DFT results

Crystal, Symmetry, Theory, Energy of formation [eV per atom]
half-Heusler LaPdBi, -, MS-B86bl, -1.06
Sc3IrGa2Al3, P-62m, SCAN, -0.93